low-cristobalite SiO2(101) (single-silanol coverage: 4.9 nm⁻²), band of the Si-O stretch of OH bonded to Mg and Si (one mode per cell) at the reacting site after the step O-SiMe3* + MgCp2 → O-Mg(C5H5)* + Si(C5H5)Me3 (earlier: SiMe3(NMe2) binds at O-H and loses NMe2 as HNMe2), 1.6 nm² cell; rev-vdW-DF2 (remark: not checked against measurements; the product may have lower forms); IR intensity per cell with the field normal to the surface: 58 km/mol